DFT results

Formula	Space group	Case	Theory	Remark	Result
monoclinic ZnGaInO₄	P2/m, monoclinic	zinc antisite on the gallium site (Zn_Ga), ordered cation arrangement, most stable geometry at each charge q	HSE06	the supercell may bias an open shell's anisotropy; not checked against measurements	Fermi level above EV at which the stable charge state changes between 0 and -1, for a hydrostatic volume change of -1.5% 0.621 eV; Fermi level above EV at which the stable charge state changes between 0 and -1, for a hydrostatic volume change of +1.5% 0.679 eV; ε(0/-1) − E_VBM at -2% biaxial (001) strain 0.727 eV; ε(0/-1) − E_VBM at +2% biaxial (001) strain 0.554 eV; Fermi level above EV at which the stable charge state changes between 0 and -1, at -1% strain under uniaxial stress along [100] 0.647 eV; Fermi level above EV at which the stable charge state changes between 0 and -1, at +1% strain under uniaxial stress along [100] 0.656 eV
diamond (C)	-	complex of a substitutional boron impurity and a substitutional magnesium impurity (B_C–Mg_C), ground-state structure at each charge state q	HSE06	-	Fermi level above EV at which the stable charge state changes between +1 and 0, for a hydrostatic volume change of -1.5% 1.332 eV; Fermi level above EV at which the stable charge state changes between +1 and 0, for a hydrostatic volume change of +1.5% 1.314 eV; Ev-referenced +1/0 charge-state transition energy at -2% biaxial strain in the (001) plane, most favourable orientation 1.097 eV; Ev-referenced +1/0 charge-state transition energy at +2% biaxial strain in the (001) plane, most favourable orientation 0.970 eV; defect level E(+1/0) − Ev in the most stable orientation, uniaxially stressed along [110] to -1% strain 1.249 eV; defect level E(+1/0) − Ev in the most stable orientation, uniaxially stressed along [110] to +1% strain 1.192 eV
sinoite (Si₂N₂O)	-	complex of a boron-for-silicon substitution and hydrogen in an interstitial position (B_Si–Hᵢ), ground-state structure at each charge state q	HSE06	the supercell may bias an open shell's anisotropy; not checked against measurements	Fermi level above EV at which the stable charge state changes between +1 and 0, for a hydrostatic volume change of -1.5% 0.240 eV; ε(+1/0) − E_VBM at -2% biaxial (001) strain 0.636 eV; Fermi level above EV at which the stable charge state changes between +1 and 0, at -1% strain under uniaxial stress along [100] 0.278 eV
bixbyite In₂O₃	Ia-3, cubic	complex of a carbon-for-oxygen substitution and hydrogen in an interstitial position (C_O–Hᵢ), ground-state structure at each charge state q	HSE06	not checked against measurements	Fermi level above EV at which the stable charge state changes between +1 and -1, for a hydrostatic volume change of -1.5% 2.453 eV; Fermi level above EV at which the stable charge state changes between +1 and -1, for a hydrostatic volume change of +1.5% 2.474 eV; Ev-referenced +1/-1 charge-state transition energy at -2% biaxial strain in the (001) plane, most favourable orientation 2.589 eV; defect level E(+1/-1) − Ev in the most stable orientation, uniaxially stressed along [110] to -1% strain 2.489 eV; defect level E(+1/-1) − Ev in the most stable orientation, uniaxially stressed along [110] to +1% strain 2.503 eV
hexagonal La₂O₃	P-3m1, trigonal	manganese-for-lanthanum substitution (Mn_La), ground-state structure at each charge state q	HSE06	the supercell may bias an open shell's anisotropy; not checked against measurements	Fermi level above EV at which the stable charge state changes between 0 and -1, for a hydrostatic volume change of -1.5% 2.305 eV; Fermi level above EV at which the stable charge state changes between 0 and -1, for a hydrostatic volume change of +1.5% 2.251 eV; ε(0/-1) − E_VBM at -2% biaxial (001) strain 2.078 eV; ε(0/-1) − E_VBM at +2% biaxial (001) strain 2.411 eV; defect level E(0/-1) − Ev in the most stable orientation, uniaxially stressed along [100] to -1% strain 2.249 eV; defect level E(0/-1) − Ev in the most stable orientation, uniaxially stressed along [100] to +1% strain 2.317 eV
orthorhombic HfO₂	Pca2₁, orthorhombic	complex of a nitrogen-for-oxygen substitution and an oxygen monovacancy (N_O–V_O), ground-state structure at each charge state q	HSE06	the supercell may bias an open shell's anisotropy; not checked against measurements	Fermi level above EV at which the stable charge state changes between +1 and 0, for a hydrostatic volume change of -1.5% 4.043 eV; Fermi level above EV at which the stable charge state changes between +1 and 0, for a hydrostatic volume change of +1.5% 4.074 eV; ε(+1/0) − E_VBM at -2% biaxial (001) strain 4.034 eV; Fermi level above EV at which the stable charge state changes between +1 and 0, at -1% strain under uniaxial stress along [100] 4.050 eV; Fermi level above EV at which the stable charge state changes between +1 and 0, at +1% strain under uniaxial stress along [100] 4.067 eV
monoclinic ZrO2	P21/c	Se on O's site, in its lowest form at each charge	HSE06	not checked against measurements	Fermi level above EV at which the stable charge state changes between +2 and 0, for a hydrostatic volume change of -1.5% 2.349 eV; Fermi level above EV at which the stable charge state changes between +2 and 0, for a hydrostatic volume change of +1.5% 2.461 eV; ε(+2/0) − E_VBM at -2% biaxial (001) strain 2.650 eV; ε(+2/0) − E_VBM at +2% biaxial (001) strain 2.277 eV; Fermi level above EV at which the stable charge state changes between +2 and 0, at -1% strain under uniaxial stress along [100] 2.372 eV; Fermi level above EV at which the stable charge state changes between +2 and 0, at +1% strain under uniaxial stress along [100] 2.439 eV
wurtzite GaN	P6₃mc, hexagonal	complex of a phosphorus-for-nitrogen substitution and fluorine in an interstitial position (P_N–Fᵢ), ground-state structure at each charge state q	HSE06	not checked against measurements	Fermi level above EV at which the stable charge state changes between +3 and +1, for a hydrostatic volume change of -1.5% 0.936 eV; Fermi level above EV at which the stable charge state changes between +3 and +1, for a hydrostatic volume change of +1.5% 1.017 eV; ε(+3/+1) − E_VBM at -2% biaxial (001) strain 0.693 eV; ε(+3/+1) − E_VBM at +2% biaxial (001) strain 1.119 eV; defect level E(+3/+1) − Ev in the most stable orientation, uniaxially stressed along [100] to -1% strain 0.903 eV; defect level E(+3/+1) − Ev in the most stable orientation, uniaxially stressed along [100] to +1% strain 1.015 eV
3C-SiC	F-43m, cubic	boron-for-carbon substitution (B_C), ground-state structure at each charge state q	HSE06	not checked against measurements	Fermi level above EV at which the stable charge state changes between 0 and -1, for a hydrostatic volume change of -1.5% 0.697 eV; Fermi level above EV at which the stable charge state changes between 0 and -1, for a hydrostatic volume change of +1.5% 0.677 eV; Ev-referenced 0/-1 charge-state transition energy at -2% biaxial strain in the (001) plane, most favourable orientation 0.726 eV; Ev-referenced 0/-1 charge-state transition energy at +2% biaxial strain in the (001) plane, most favourable orientation 0.622 eV; defect level E(0/-1) − Ev in the most stable orientation, uniaxially stressed along [110] to +1% strain 0.667 eV
rock-salt MgO	-	gold-for-magnesium substitution (Au_Mg), ground-state structure at each charge state q	HSE06	the spin is unsure; the supercell may bias an open shell's anisotropy; not checked against measurements	Fermi level above EV at which the stable charge state changes between +1 and 0, for a hydrostatic volume change of -1.5% 2.454 eV; Fermi level above EV at which the stable charge state changes between +1 and 0, for a hydrostatic volume change of +1.5% 2.370 eV; Ev-referenced +1/0 charge-state transition energy at -2% biaxial strain in the (001) plane, most favourable orientation 2.206 eV; Ev-referenced +1/0 charge-state transition energy at +2% biaxial strain in the (001) plane, most favourable orientation 2.176 eV; defect level E(+1/0) − Ev in the most stable orientation, uniaxially stressed along [110] to -1% strain 2.344 eV; defect level E(+1/0) − Ev in the most stable orientation, uniaxially stressed along [110] to +1% strain 2.319 eV
CuAu-I ordered In₀.₅Ga₀.₅As	-	complex of a silicon-for-indium substitution and a gallium monovacancy (Si_In–V_Ga), ordered alloy, ground-state structure in each charge state	HSE06	not checked against measurements	Fermi level above EV at which the stable charge state changes between -1 and -2, for a hydrostatic volume change of -1.5% 0.368 eV; Fermi level above EV at which the stable charge state changes between -1 and -2, for a hydrostatic volume change of +1.5% 0.391 eV; ε(-1/-2) − E_VBM at -2% biaxial (001) strain 0.275 eV; ε(-1/-2) − E_VBM at +2% biaxial (001) strain 0.441 eV; ε(-1/-2) − E_VBM for the lowest-energy orientation under uniaxial stress along tetragonal [100] at -1% strain 0.321 eV; ε(-1/-2) − E_VBM for the lowest-energy orientation under uniaxial stress along tetragonal [100] at +1% strain 0.371 eV
beta-Si₃N₄	-	complex of a carbon-for-nitrogen substitution and an oxygen-for-nitrogen substitution (C_N–O_N), ground-state structure at each charge state q	HSE06	the pair may not be bound; the supercell may bias an open shell's anisotropy; its two charges lie on unlike sites or axes; not checked against measurements	Fermi level above EV at which the stable charge state changes between +2 and +1, for a hydrostatic volume change of -1.5% 0.705 eV; Fermi level above EV at which the stable charge state changes between +2 and +1, for a hydrostatic volume change of +1.5% 0.609 eV; ε(+2/+1) − E_VBM at -2% biaxial (001) strain 0.410 eV; ε(+2/+1) − E_VBM at +2% biaxial (001) strain 0.991 eV; defect level E(+2/+1) − Ev in the most stable orientation, uniaxially stressed along [100] to -1% strain 0.593 eV; defect level E(+2/+1) − Ev in the most stable orientation, uniaxially stressed along [100] to +1% strain 0.680 eV